Simulation summary

When U₂SO₃Cl₄ (R3m) is calculated with MACE-MPA-0+D3(BJ) (machine-learned potential), the bulk elastic modulus is 29 GPa.

When AgInSn (F-43m) is calculated with GGA-PBEsol, the bulk elastic modulus is 64 GPa.

We ran GGA-PBEsol on Ba₂SrAl₂As₄ (C2/m) and found that its bulk elastic modulus is 42 GPa.

We ran PET-MAD-S 1.6 (machine-learned potential) on Li2RaGeSe4 (I-42m) and found that its bulk elastic modulus is 40 GPa.